Computed values

Task: estimate the r²SCAN shifted to the HSE06 gap result for Ag$_{2}$CdF$_{6}$ (P$\bar{1}$).
Answer: refractive index at 589 nm in a direction 38° from the b axis 1.65, principal refractive index at 589 nm (46° from a) 1.87 and principal refractive index at 589 nm (axis inclined 38° to c) 2.26

Q: What does r²SCAN shifted to the HSE06 gap give for triple perovskite NaBa$_{3}$Ir$_{2}$O$_{9}$ (P6$_{3}$/mmc)?
A: The refractive index at a wavelength of 589 nm is 2.21.

Q: What does r²SCAN+rVV10 shifted to the HSE06 gap give for RbRuHCl$_{6}$ (P$\bar{1}$)?
A: The refractive index at a wavelength of 589 nm is 1.84.

Q: What does r²SCAN+rVV10 shifted to the HSE06 gap give for Ca$_{5}$P$_{3}$ (I4/mcm)?
A: The index of refraction at 589 nm for light polarized perpendicular to the c-axis is 3.35 and the index of refraction along c at a wavelength of 589 nm is 3.45.

Task: estimate the r²SCAN+rVV10 shifted to the HSE06 gap result for FeS (Cmme).
Answer: refractive index n$_{a}$ at 589 nm 3.91, RI at 589 nm (along b) 3.37 and index of refraction along c at a wavelength of 589 nm 2.41

Task: estimate the r²SCAN+rVV10 shifted to the HSE06 gap result for PuCl$_{2}$F (R3m).
Answer: index of refraction at 589 nm for light polarized perpendicular to the c-axis 1.82 and index of refraction along c at a wavelength of 589 nm 1.77

Task: estimate the r²SCAN+U shifted to the HSE06 gap result for CsMn2P6O18 (P-1).
Answer: refractive index at a wavelength of 589 nm 1.97, optical absorption edge at 10 μm⁻¹ (direct transitions only) 2.05 eV and direct-transition absorption coefficient α(589 nm) 27 per μm

Task: estimate the r²SCAN shifted to the HSE06 gap result for LiAg$_{2}$PbF$_{8}$ (P1).
Answer: principal refractive index at 589 nm (axis inclined 14° to c) 1.18, refractive index at 589 nm in a direction 33° from the b axis 1.48 and principal refractive index at 589 nm (22° from a) 1.70